DFT results

At the HSE06 ΔSCF on r2SCAN+rVV10 geometries level, a P atom (in C4H11O3P; bonded to 3 O and C) of reacted BuPO3H2 (bonded to the surface, from which Cl came loose) on Cl-terminated Si(100)-(2×1) (one Cl per dimer atom) (surface concentration Γ = 0.42 nm⁻²) (remark: its lab check passed, but had no case like this; other products may be lower) shows a P 2p3/2 core-level binding energy (CLBE, from the surface's pre-adsorption vacuum level, aligned to one measured peak) of 140.30 eV.
According to HSE06 ΔSCF on r2SCAN+rVV10 geometries, a P atom (in Cl2P; bonded to 2 Cl, and to O of the surface) of reacted PCl3 (split into Cl2P (on O and Zr) and Cl (on Zr)) on clean monoclinic ZrO2(-111) surface (surface concentration Γ = 0.75 nm⁻²) (remark: its lab check passed, but had no case like this; other products may be lower) has a P 2p3/2 core-level binding energy (CLBE, from the surface's pre-adsorption vacuum level, aligned to one measured peak) of 138.67 eV.
According to r2SCAN ΔSCF on r2SCAN+rVV10 geometries, a surface P atom (bonded to 3 In, and to In of the adsorbate; 0.1 Å below the adsorbate-free surface's top heavy atom; one of 2 alike) beside the adsorbed product of the step InMe3 → InMe2* + Me* on InP(110) (clean surface) (surface concentration Γ = 0.68 nm⁻²) (remark: its lab check passed, but had no case like this; the product may have lower forms) has a P 2p3/2 core-level binding energy (CLBE, from the surface's pre-adsorption vacuum level, aligned to one measured peak) of 133.28 eV, a P 2p3/2 binding energy shift relative to the substrate peak of -0.04 eV, an initial-state contribution to the P 2p3/2 core-level shift relative to the substrate peak of -0.14 eV and a final-state term of ΔE_B(P 2p3/2) relative to the substrate peak of 0.10 eV.
According to PBEsol ΔSCF on r2SCAN+rVV10 geometries, a P atom (in Cl2P; bonded to 2 Cl, and to O of the surface) of reacted PCl3 (split into Cl2P (on Hf and O) and Cl (on Hf)) on hydroxylated monoclinic HfO2(-111), with 2.3 terminal OH and 2.3 bridging OH per nm² (coverage 0.76 per nm²) (remark: its lab check passed, but had no case like this; other products may be lower) has a P 2p3/2 core-level binding energy (CLBE, from the surface's pre-adsorption vacuum level, aligned to one measured peak) of 137.68 eV.